Calculated properties

DFT-r2SCAN run on Sc4HfZr3N8 in R-3m finished: distance between the nearest hafnium and nitrogen atoms = 2.25 Å, distance between the nearest scandium and nitrogen atoms = 2.26 Å, distance between the nearest zirconium and nitrogen atoms = 2.27 Å
r²SCAN+rVV10 run on CsRbGeOS2 in C2/m finished: mean Bader charge on cesium atoms = 0.83 e, mean Bader charge on rubidium atoms = 0.83 e, mean Bader charge on germanium atoms = 1.83 e, mean Bader charge on oxygen atoms = -1.30 e, mean Bader charge on sulfur atoms = -1.09 e
DFT-r2SCAN run on CaCo2GeC in Cmcm finished: orbital-resolved DOS at E_F for Ca 3d (eV⁻¹ per Ca atom) = 0.22, orbital-resolved DOS at E_F for Co 3d (eV⁻¹ per Co atom) = 0.69, orbital-resolved DOS at E_F for Ge 4s (eV⁻¹ per Ge atom) = 0.027, orbital-resolved DOS at E_F for Ge 4p (eV⁻¹ per Ge atom) = 0.22, orbital-resolved DOS at E_F for C 2p (eV⁻¹ per C atom) = 0.26
DFT-r2SCAN run on Y3Co4Al12 in P63/mmc finished: formation enthalpy = -0.55 eV per atom
DFT-r2SCAN run on ScHfS3 in P21/m finished: average volume per atom = 21.0 Å³/atom
DFT-r2SCAN run on YMg2Ga2 in I4/mmm finished: principal EFG component V_zz at the Ga site = -0.31 ×10²¹ V/m², η_Q(Ga) = 0.00, magnitude of C_Q(Ga) = 1.28 MHz, position of the highest-frequency peak in the gallium NQR spectrum = 0.642 MHz
DFT-r2SCAN run on Sc5Sn2As in I4/mcm finished: mean Bader charge on scandium atoms = 1.24 e, mean Bader charge on tin atoms = -1.92 e, mean Bader charge on arsenic atoms = -2.04 e
DFT-r2SCAN run on TiIrPdAl in I-4m2 finished: imaginary part of the dielectric constant due to interband transitions at 0.5 eV = 29, imaginary part of the dielectric constant due to interband transitions at 0.75 eV = 28, imaginary part of the dielectric constant due to interband transitions at 1 eV = 26, imaginary part of the dielectric constant due to interband transitions at 1.25 eV = 31, imaginary part of the dielectric constant due to interband transitions at 1.5 eV = 33, imaginary part of the dielectric constant due to interband transitions at 2 eV = 22
r²SCAN+U run on ZnMnGeO4 in Pnma finished: net spin moment = 0.00 Bohr magnetons per atom
DFT-r2SCAN run on Co2Ni4Zn in C2/m finished: electron occupation of the 3d subshell per cobalt atom = 7.8, Co 3d-band center vs. E_F (occupied states) = -2.85 eV, electron occupation of the 3d subshell per nickel atom = 8.9, Ni 3d-band center vs. E_F (occupied states) = -2.15 eV, electron occupation of the 3d subshell per zinc atom = 10, Zn 3d-band center vs. E_F (occupied states) = -7.46 eV
r²SCAN+SOC run on K6H2Cl3F in C2/m finished: valence-band spin splitting = 0.00 meV, valence-band spin-splitting coefficient α = 0.00 eV Å, conduction-band spin splitting = 0.00 meV, conduction band spin splitting parameter α_c = 0.00 eV Å
r²SCAN+rVV10 shifted to the HSE06 gap run on C32H30Si2 in P-1 finished: refractive index at 589 nm in a direction 55° from the a axis = 1.56, refractive index (589 nm, 37° from c) = 1.79, refractive index at 589 nm in a direction 38° from the a axis = 2.62
DFT-r2SCAN run on PaNpN2Se in I4mm finished: size of the spin moment per protactinium atom with spin-orbit interaction included = 0.17 Bohr magnetons, size of the spin moment per neptunium atom with spin-orbit interaction included = 2.97 Bohr magnetons, spin contribution to the total magnetic moment with SOC = 3.84 μB per formula unit
DFT-HSE06 run on TlFe2S2 in Cmcm finished: computed electronic band gap = 1.28 eV
DFT-r2SCAN run on LaCoN3 in C2/m finished: mean Bader charge on lanthanum atoms = 1.89 e, mean Bader charge on cobalt atoms = 0.53 e, mean Bader charge on nitrogen atoms = -0.81 e
DFT-r2SCAN run on ScIrPtSn in F-43m, Mössbauer signal from 193Ir nuclei finished: δ(Ir) relative to metallic Ir = -0.16 mm/s, iridium quadrupole splitting Δ = 0.00 mm/s